Calculated properties

Fe2Rh2Pt5(010) in Fmmm, #69, 11.4 Å film by r²SCAN => work function 5.02 eV